ScZrGa4 (F-43m) / HSEsol / density of states within about 0.4 eV of the Fermi energy: 0.325 states/eV per atom
NbO (Pm-3m), Ga substitutional on Nb (GaNb), 1 out of 12 / PBEsol+U / density of states within about 0.4 eV of the Fermi energy: 0.361 states/eV per atom
Pt6Ni5Si (Cmmm) / r²SCAN / density of states within about 0.4 eV of the Fermi energy: 0.928 states/eV per atom / spin polarization around the Fermi energy: -59.21 % / maximum site-projected spin moment: 0.932 μB
NiAl5 (I4/mcm), Si substitutional on Al (SiAl) (10-fold site), 1 out of 40 / r²SCAN / density of states within about 0.4 eV of the Fermi energy: 0.273 states/eV per atom